| crystal | symmetry | system | method | remark | energy relative to the R3m ordering with 25% unlike pairs [meV/atom] |
|---|---|---|---|---|---|
| CuPt-ordered InGaP2 | R3m | R3m order with 50% unlike pairs | DFT-HSE06 | doubtful: it includes the strain energy of another functional's geometry | 0.930 |
| ordered ZnSe₀.₅Te₀.₅ | R3m | R3m-ordered, unlike-pair fraction 12% | DFT-PBEsol | - | -0.709 |